Calculated properties

We ran r2SCAN meta-GGA on orthorhombic AlLaBaO<sub>4</sub> (Imma, #74) and found that its computed E<sub>gap</sub> is 2.58 eV.